Calculated properties

compound	system	theory	remark	¹⁷O NMR quadrupolar coupling parameter C_Q [MHz]
InGaZnO4 in a low-density amorphous state at 4.75 g/cm³	O atom (bonded to 3 In and 1 Zn; to 2 In and 1 Zn without the defect; 3.44 Å from the defect) at interstitial H (charge +1; as a hydroxyl; nearest metals In at 2.6 Å, In at 2.6 Å, Ga at 2.8 Å, Zn at 3.4 Å and In at 3.5 Å)	LAK on r²SCAN geometries	such values missed their lab check; a learned potential made the glass; the sign means little, as η is near 1	2.24